crystal; symmetry; theory; volume per atom [Å³ per atom]
CaSrTi2O6; P4mm; PBE; 12